Within r2SCAN meta-GGA, interstitial C at the coincidence interface of Pnma NiSi(010) with Ta-terminated WC-type TaN(0001) (one solute atom per 1.42 nm², matched at 5:19 surface cells, rotated by 7.4°, TaN strained by 3.5% and -3%) (remark: not checked against measurements; an idealized interface, with no sites tried inside the TaN; the host has moments that may be an artifact; the conductor would break within itself first) is found to have a free-surface segregation energy from an interstitial site in bulk NiSi (negative if bound) (solute on the TaN fracture surface) of -3.53 eV.